Calculated properties

crystal, space group, theory, formation energy [eV/atom]
La₂ZnPdO₆, P2₁/c, DFT-HSE06, -2.24